{"compound": "polar Pca2₁ Hf0.5Zr0.5O2 with cation-site Gd and anion-site F fractions of 12.5% and 6.25% respectively", "system": "at zero stress, one Hf14Zr14Gd4O60F4 SQS realization, spatially uniform switching, roles of polar and spacer layers exchanged", "method": "r2SCAN+rVV10", "mean anion–cation relative displacement [angstrom]": 0.550, "Z* of an anion averaged over its travel [e]": -1.89}
{"compound": "o-HfO2", "space_group": "Pca21", "system": "Lu_Hf defect, charge 0, spin 1/2, about C1 symmetry, nucleus: O with 3 Hf at 2.12 to 2.24 Å and 1 O at 2.34 Å, with the most spin", "method": "DD-PBE0 on HSE06 geometries", "remark": "a lower, rearranged state exists; the defect's images may have set the spin's place; the electron may be partly the host's own", "isotropic hyperfine interaction with the oxygen-17 nucleus [MHz]": -48.4, "anisotropic ¹⁷O hyperfine coupling constant b (A∥ = a + 2b) [MHz]": -81.2, "¹⁷O CQ [MHz]": -7.80, "spin density integrated over the atom's Voronoi cell [electrons]": 0.509}